- a-InGaZnO₄ obtained at a quenching rate of 3 K ps⁻¹, metal atom (of those within 4 Å) whose 1s level changes most at an O vacancy (charge +2): HSE06 on r2SCAN geometries (remark: such values missed their lab check; a learned potential made the glass; some sites include a lasting rearrangement of the glass) average magnitude of C_Q(⁶⁷Zn) over 11 such Zn sites 38.8 MHz, minimum magnitude of the ⁶⁷Zn quadrupolar coupling constant C_Q over 11 sites where that atom is Zn 20.3 MHz, maximum magnitude of the ⁶⁷Zn quadrupolar coupling constant C_Q over 11 sites where that atom is Zn 55.1 MHz, SD (1σ) of abs(C_Q) for ⁶⁷Zn over 11 Zn sites 12.6 MHz, size of the quadrupole coupling C_Q of ⁶⁷Zn (mean over the 4 sites where it's bonded to 3 O) 52.6 MHz, size of the quadrupole coupling C_Q of ⁶⁷Zn (mean over the 7 sites where it's bonded to 4 O) 30.9 MHz